Calculated properties

[LDA on r2SCAN+rVV10 geometries] a free-standing (101) film of 6 cation layers cut from tetragonal (P42/nmc) HfO2, indexed on a 3.6 × 3.6 × 5.2 Å cell, bare, doped with 2 Sc for Hf and 1 O vacancy per 45 Å² cell, dopants in the second cation layer (remark: not checked against measurements; the doped film is only metastable): solution energy (taking up bixbyite Sc2O3 and giving off monoclinic HfO2) = -0.078 eV per Sc, change on doping in the vacuum-level step (face near the dopants minus far face) = -0.84 eV